We ran DFT (r2SCAN) on magnesium impurity at the Σ5 (210)[001] symmetric tilt boundary in fcc rhodium (substituting for Rh, 6.19 solute atoms per nm²) and found that its shortest Mg-Rh distance is 2.79 Å, its Bader charge of the Mg solute is 1.60 e and its expansion normal to the boundary, relative to the clean one is 0.17 Å.